First-principles data

CCHCHCHCHCH ring adsorbed on Rh(100) by rev-vdW-DF2 -> shortest adsorbate-to-substrate C–Rh bond distance 1.95 Å, longest C-C bond length in the adsorbate 1.47 Å